Calculated properties

Crystal; Space group; Method; Result
LiSi2BN4; Pc, No. 7; PBE; total magnetic moment per atom 0.00 μB per atom
WCrF6; Fm-3m, No. 225; r2SCAN+U; volume per atom 15.6 Å3/atom
NiAs-type iron mononitride; -; r2SCAN; total magnetic moment per atom 0.00 μB per atom
Fe3P2O8Cl3; P-1, No. 2; r2SCAN+U; volume per atom 21.5 Å3/atom